First-principles data

Calculations on N5 Zr4 [#12] with DFT-PBEsol yield a cell volume per atom of 13 Å^3/atom.

With PET-OMat-S (machine-learned potential), we obtain for CuAgZnSiSe2Te2 [C2] a cell volume per atom of 26 Å^3/atom.

With DFT-HSE06, we obtain for Co1 Ni3 Sn2 [#164] ((0001) in-plane biaxial strain of -3.6%) a cell volume per atom of 13 Å^3/atom.

With DFT-PBEsol, we obtain for ordered Mg0.4Hg0.6Se [#119] a cell volume per atom of 28 Å^3/atom.

Calculations on ordered Ge1.5Si0.5C [#8] with DFT-PBEsol yield a cell volume per atom of 15 Å^3/atom.

Calculations on Cu3 Ge1 [#221] with DFT-r2SCAN yield a cell volume per atom of 12 Å^3/atom.

Calculations on Hf1 S1 Se5 Sn2 [#156] (uniaxial [1-100] strain of -0.75%) with HSE06+D3 yield a cell volume per atom of 26 Å^3/atom.

Calculations on LaY2Ni4Zn2 [C2/m] with DFT-PBEsol yield a cell volume per atom of 18 Å^3/atom.